Calculated properties

* the gas-phase addition OsO4 + HBr → OsO3(OH)Br: PBE0-D3(BJ)//ωB97X-D3(BJ) (remark: not checked against measurements) enthalpy of reaction at 298 K 42.5 kJ mol⁻¹
* the gas-phase insertion WH2Cp2 + SiHCl → WH(SiH2Cl)Cp2: PBE0-D3(BJ)//ωB97X-D3(BJ) (remark: the same calculation in ωB97M-V missed its lab check on transition metals' reaction enthalpies) enthalpy of reaction at 298 K -261.1 kJ mol⁻¹
* the gas-phase oxidative addition IrCl3 + CH4 → IrH(CH3)Cl3: CCSD(T)//ωB97X-D3(BJ) (remark: the same calculation in ωB97M-V missed its lab check on transition metals' reaction enthalpies; a species has a lower, rearranged form; strong spin-orbit coupling is left out) enthalpy of reaction at 298 K -2.7 kJ mol⁻¹
* gas-phase reaction CH3CH2NCH2 → C2H5 + CH2N: rev-vdW-DF2//PBE0-D3(BJ) reaction enthalpy at 298 K 302.8 kJ mol⁻¹
* protolysis reaction RhCl3(g) + (CH3)3CNH2(g) → Rh((CH3)3CNH)Cl2(g) + HCl(g): PW6B95-D3(BJ)//ωB97X-D3(BJ) (remark: the same calculation in ωB97M-V missed its lab check on transition metals' reaction enthalpies; a ground state's spin is unsure) enthalpy of reaction at 298 K -24.9 kJ mol⁻¹
* protonolysis reaction ScH2Br(g) + H2(g) → ScH3(g) + HBr(g): PW6B95-D3(BJ)//ωB97X-D3(BJ) (remark: the same calculation in ωB97M-V missed its lab check on transition metals' reaction enthalpies) enthalpy of reaction at 298 K 223.9 kJ mol⁻¹
* gas-phase reaction CH3CH2NH2 → C2H4 + NH3: optB88-vdW//PBE0-D3(BJ) reaction enthalpy at 298 K 58.2 kJ mol⁻¹
* protonolysis reaction AlH(CH3)2(g) + CH3SH(g) → AlH(CH3S)(CH3)(g) + CH4(g): r²SCAN-D4//ωB97X-D3(BJ) enthalpy of reaction at 298 K -118.4 kJ mol⁻¹
* gas-phase reaction Si(CH3)3(N(CH3)2) + CH3CH2OH → Si(CH3)3(OCH2CH3) + HN(CH3)2: PBE0-D3(BJ)//ωB97X-D3(BJ) enthalpy of reaction at 298 K -47.9 kJ mol⁻¹
* gas-phase oxidative addition Mo(EtCp)2 + Si2H6 → Mo(EtCp)2(SiH3)2: r²SCAN-D4//ωB97X-D3(BJ) (remark: the same calculation in ωB97M-V missed its lab check on transition metals' reaction enthalpies) enthalpy of reaction at 298 K -169.3 kJ mol⁻¹
* protonolysis reaction WHBr4(g) + H2(g) → WH2Br3(g) + HBr(g): ωB97M-V//ωB97X-D3(BJ) (remark: this method missed its lab check on transition metals' reaction enthalpies; strong spin-orbit coupling is left out) enthalpy of reaction at 298 K 62.4 kJ mol⁻¹, free enthalpy of reaction Δ_rG at 100 °C and 1 bar 46.2 kJ mol⁻¹, free enthalpy of reaction Δ_rG at 200 °C and 1 bar 41.7 kJ mol⁻¹, free enthalpy of reaction Δ_rG at 300 °C and 1 bar 37.2 kJ mol⁻¹, free enthalpy of reaction Δ_rG at 400 °C and 1 bar 32.8 kJ mol⁻¹
* the gas-phase protolysis Sc(MeCp)3 + HCOOH → Sc(HCOO)(MeCp)2 + MeCpH, MeCpH: 1-methylcyclopentadiene: PW6B95-D3(BJ)//ωB97X-D3(BJ) (remark: the same calculation in ωB97M-V missed its lab check on transition metals' reaction enthalpies) enthalpy of reaction at 298 K -121.1 kJ mol⁻¹
* vapor-phase oxidative addition (OA) step Mo(CO)5 + GeH4 → MoH(GeH3)(CO)5: ωB97M-V//ωB97X-D3(BJ) (remark: this method missed its lab check on transition metals' reaction enthalpies; a species has a lower, rearranged form) enthalpy of reaction at 298 K -46.3 kJ mol⁻¹, free enthalpy of reaction Δ_rG at 100 °C and 1 bar 3.0 kJ mol⁻¹, free enthalpy of reaction Δ_rG at 200 °C and 1 bar 16.6 kJ mol⁻¹, free enthalpy of reaction Δ_rG at 300 °C and 1 bar 30.1 kJ mol⁻¹, free enthalpy of reaction Δ_rG at 400 °C and 1 bar 43.3 kJ mol⁻¹
* reaction Ta(CH3O)5(g) + SiH4(g) → Ta(CH3O)4(SiH3)(g) + CH3OH(g): PBE0-D3(BJ)//ωB97X-D3(BJ) (remark: not checked against measurements) enthalpy of reaction at 298 K 112.6 kJ mol⁻¹
* protolysis CoCl2 + CH3CH(CH3)OH → Co(CH3CH(CH3)O)Cl + HCl (gas phase): r²SCAN-D4//ωB97X-D3(BJ) (remark: the same calculation in ωB97M-V missed its lab check on transition metals' reaction enthalpies) enthalpy of reaction at 298 K 43.6 kJ mol⁻¹
* gas-phase abstraction Rh(EtCp)(chd) + CH3 → Rh(cyclo[C(CHCH3)CHCHCHCH])(chd) + CH4, chd: 1,3-cyclohexadiene: ωB97M-V//ωB97X-D3(BJ) (remark: this method missed its lab check on transition metals' reaction enthalpies) enthalpy of reaction at 298 K -65.0 kJ mol⁻¹, free enthalpy of reaction Δ_rG at 100 °C and 1 bar -68.8 kJ mol⁻¹, free enthalpy of reaction Δ_rG at 200 °C and 1 bar -69.5 kJ mol⁻¹, free enthalpy of reaction Δ_rG at 300 °C and 1 bar -70.0 kJ mol⁻¹, free enthalpy of reaction Δ_rG at 400 °C and 1 bar -70.5 kJ mol⁻¹
* protolysis reaction Ta(CH3)3Cl2(g) + CH3C(O)OH(g) → Ta(CH3C(O)O)(CH3)2Cl2(g) + CH4(g): ωB97M-V//ωB97X-D3(BJ) (remark: this method missed its lab check on transition metals' reaction enthalpies) enthalpy of reaction at 298 K -157.7 kJ mol⁻¹, free enthalpy of reaction Δ_rG at 100 °C and 1 bar -146.4 kJ mol⁻¹, free enthalpy of reaction Δ_rG at 200 °C and 1 bar -143.2 kJ mol⁻¹, free enthalpy of reaction Δ_rG at 300 °C and 1 bar -139.9 kJ mol⁻¹, free enthalpy of reaction Δ_rG at 400 °C and 1 bar -136.5 kJ mol⁻¹
* metathesis reaction BCl(CH2CH3)2 + Zn(C2H5)2 → B(CH2CH3)3 + Zn(C2H5)Cl in the gas phase: CCSD(T)//ωB97X-D3(BJ) (remark: not checked against measurements) enthalpy of reaction at 298 K -68.6 kJ mol⁻¹
* metathesis reaction InF3 + BBr3 → InBrF2 + BBr2F in the gas phase: PW6B95-D3(BJ)//ωB97X-D3(BJ) (remark: not checked against measurements) enthalpy of reaction at 298 K -153.5 kJ mol⁻¹
* metathesis reaction Sn(C2H5)Cl3 + Zn(C2H5)2 → Sn(C2H5)2Cl2 + Zn(C2H5)Cl in the gas phase: r²SCAN-D4//ωB97X-D3(BJ) (remark: not checked against measurements) enthalpy of reaction at 298 K -77.5 kJ mol⁻¹
* vapor-phase oxidative addition (OA) step Ru(C6H6) + HBr → RuH(C6H6)Br: CCSD(T)//ωB97X-D3(BJ) (ωB97X-V for some structures) (remark: the same calculation in ωB97M-V missed its lab check on transition metals' reaction enthalpies) enthalpy of reaction at 298 K -262.6 kJ mol⁻¹
* vapor-phase oxidative addition (OA) step Mo(CH2CHCHCH2)2 + CH4 → MoH(CH2CHCHCH2)2(CH3): PBE0-D3(BJ)//ωB97X-D3(BJ) (remark: the same calculation in ωB97M-V missed its lab check on transition metals' reaction enthalpies) enthalpy of reaction at 298 K -13.7 kJ mol⁻¹
* protonolysis reaction MoF6(g) + PH3(g) → Mo(PH2)F5(g) + HF(g): r²SCAN-D4//ωB97X-D3(BJ) (remark: the same calculation in ωB97M-V missed its lab check on transition metals' reaction enthalpies) enthalpy of reaction at 298 K 101.0 kJ mol⁻¹
* gas-phase protolysis MoO2(acac)2 + CH3CH(CH3)OH → MoO2(CH3CH(CH3)O)(acac) + Hacac, Hacac: acetylacetone (enol), acac: acetylacetonate: r²SCAN-D4//ωB97X-D3(BJ) (remark: the same calculation in ωB97M-V missed its lab check on transition metals' reaction enthalpies) enthalpy of reaction at 298 K 15.9 kJ mol⁻¹
* the gas-phase ligand exchange IrCl3 + Al(C2H5)3 → Ir(C2H5)Cl2 + Al(C2H5)2Cl: CCSD(T)//ωB97X-D3(BJ) (remark: not checked against measurements; a large T1 diagnostic; a species has a lower, rearranged form; strong spin-orbit coupling is left out) enthalpy of reaction at 298 K -196.7 kJ mol⁻¹
* gas-phase protolysis NbCp(CO)4 + HI → NbI(CO)4 + CpH: PBE0-D3(BJ)//ωB97X-D3(BJ) (remark: the same calculation in ωB97M-V missed its lab check on transition metals' reaction enthalpies) enthalpy of reaction at 298 K 96.2 kJ mol⁻¹
* gas-phase abstraction NbH3Cp2 + CH3 → NbH2Cp2 + CH4: ωB97M-V//ωB97X-D3(BJ) (remark: this method missed its lab check on transition metals' reaction enthalpies) enthalpy of reaction at 298 K -189.9 kJ mol⁻¹, free enthalpy of reaction Δ_rG at 100 °C and 1 bar -189.7 kJ mol⁻¹, free enthalpy of reaction Δ_rG at 200 °C and 1 bar -189.2 kJ mol⁻¹, free enthalpy of reaction Δ_rG at 300 °C and 1 bar -188.4 kJ mol⁻¹, free enthalpy of reaction Δ_rG at 400 °C and 1 bar -187.5 kJ mol⁻¹
* gas-phase ligand exchange Mo(CH2CHCH2)Cp(CO)2 + Al(CH3)3 → Mo(CH3)Cp(CO)2 + Al(CH2CHCH2)(CH3)2: ωB97M-V//ωB97X-D3(BJ) (remark: not checked against measurements) enthalpy of reaction at 298 K 151.2 kJ mol⁻¹, free enthalpy of reaction Δ_rG at 100 °C and 1 bar 141.8 kJ mol⁻¹, free enthalpy of reaction Δ_rG at 200 °C and 1 bar 138.5 kJ mol⁻¹, free enthalpy of reaction Δ_rG at 300 °C and 1 bar 135.0 kJ mol⁻¹, free enthalpy of reaction Δ_rG at 400 °C and 1 bar 131.3 kJ mol⁻¹
* gas-phase addition of SiH4 to WOF4 to form W(SiH3)(OH)F4: PW6B95-D3(BJ)//ωB97X-D3(BJ) (remark: not checked against measurements) enthalpy of reaction at 298 K 96.4 kJ mol⁻¹
* vapor-phase oxidative addition (OA) step RhCl3 + CH3CH2I → Rh(C2H5)Cl3I: PW6B95-D3(BJ)//ωB97X-D3(BJ) (remark: the same calculation in ωB97M-V missed its lab check on transition metals' reaction enthalpies; a ground state's spin is unsure; a species has a lower, rearranged form) enthalpy of reaction at 298 K -52.5 kJ mol⁻¹
* protonolysis reaction SnH2Cl2(g) + H2(g) → SnH3Cl(g) + HCl(g): PBE0-D3(BJ)//ωB97X-D3(BJ) enthalpy of reaction at 298 K 70.4 kJ mol⁻¹
* the gas-phase oxidative addition RhCp(CO) + GeH4 → RhH(GeH3)Cp(CO): PW6B95-D3(BJ)//ωB97X-D3(BJ) (remark: the same calculation in ωB97M-V missed its lab check on transition metals' reaction enthalpies) enthalpy of reaction at 298 K -194.7 kJ mol⁻¹